Calculated properties

## La4YSn3 [I4/mcm], (100) surface, 12.4 Å film
HSE06 results
density of states N(E) averaged over approximately EF ± 0.2 eV: 0.750 states/eV per atom

## monoclinic Al3Ag5 [C2/m], (100) surface, 13.9 Å film
r2SCAN+SOC results
density of states N(E) averaged over approximately EF ± 0.2 eV: 0.265 states/eV per atom

## tetragonal InIr8 [I4/mmm]
HSE06 results
density of states N(E) averaged over approximately EF ± 0.2 eV: 0.835 states/eV per atom

## trigonal BiSnCuCo [P3m1], (11-20) surface, 4.1 Å film
HSE12 results
remark: doubtful
density of states N(E) averaged over approximately EF ± 0.2 eV: 0.297 states/eV per atom

## AlIrMo, (001) film, about 11 Å thick ({10-10} on the underlying hexagonal axes), with Ru for the outermost Al
r2SCAN results
density of states N(E) averaged over approximately EF ± 0.2 eV: 0.756 states/eV per atom
spin polarisation of the electronic states near the Fermi level: -1.47 %
highest spin magnetic moment among all atomic sites: 1.617 Bohr magnetons

## Ag4In [R-3m]
HSE12s results
remark: doubtful
density of states N(E) averaged over approximately EF ± 0.2 eV: 0.233 states/eV per atom

## rhombohedral CaGe2P2 [R-3m], sheet, 2 layers
HSE06 results
density of states N(E) averaged over approximately EF ± 0.2 eV: 0.056 states/eV per atom

## orthorhombic Mo3Ti [Cmmm], (010) surface, 9.0 Å film
WC results
remark: doubtful
density of states N(E) averaged over approximately EF ± 0.2 eV: 1.147 states/eV per atom

## orthorhombic Sn2In3Ca3 [Cmcm], (110) surface, 8.7 Å film
BEEF-vdW results
density of states N(E) averaged over approximately EF ± 0.2 eV: 0.679 states/eV per atom

## VS [P-6m2], (11-20) surface, 6.2 Å film
LDA results
density of states N(E) averaged over approximately EF ± 0.2 eV: 0.743 states/eV per atom
spin polarisation of the electronic states near the Fermi level: 13.38 %
highest spin magnetic moment among all atomic sites: 1.726 Bohr magnetons

## hexagonal InRuLa3 [P6_3/mmc]
HSEsol results
density of states N(E) averaged over approximately EF ± 0.2 eV: 0.405 states/eV per atom

## Au2Sn [I4/mmm], (101) surface, 6.8 Å film
r2SCAN results
density of states N(E) averaged over approximately EF ± 0.2 eV: 0.335 states/eV per atom

## alpha-MoB, (100) surface, 6.2 Å film
r2SCAN results
density of states N(E) averaged over approximately EF ± 0.2 eV: 0.611 states/eV per atom

## Ir2YP2, (100) film, about 8 Å thick (on the ordered crystal's own axes), with Rh for the outermost Ir
HISS results
density of states N(E) averaged over approximately EF ± 0.2 eV: 0.205 states/eV per atom

## tetragonal CrW [P4/nmm], (001) surface, 12.0 Å film
r2SCAN results
density of states N(E) averaged over approximately EF ± 0.2 eV: 0.973 states/eV per atom

## rhombohedral Nb2Ta2Hf [R-3m], (0001) surface, 9.5 Å film
r2SCAN results
density of states N(E) averaged over approximately EF ± 0.2 eV: 1.328 states/eV per atom